Calculations on FeCo2PtN in P4/mmm (+2% biaxial strain in the (001) plane) with r2SCAN-L yield a N(E) within ~0.2 eV of EF of 0.669 states/eV per atom, a spin polarization ratio near the Fermi energy of -65.69 % and a highest spin moment of any atom of 2.713 μ_B.